Within r2SCAN, Nb2CN in P-3m1 (+1.5% biaxial strain in the (10-10) plane) is found to have an average volume per atom of 11.2 Å3/atom.
Within PET-OMat-S (machine-learned potential), Rb2TlScCl6 in P4/mmm is found to have an average volume per atom of 34.6 Å3/atom.
Within PBEsol, ZrGeSiN4 in Imma (+1% biaxial strain in the (001) plane) is found to have an average volume per atom of 10.8 Å3/atom.
Within HSE06, Cu3IrGa8 in Pm-3m is found to have an average volume per atom of 16.5 Å3/atom.